At the MVS level, Zn2TeSe (P-4m2) shows a direction-averaged hole mass mh (harmonic mean) of 0.354 m0.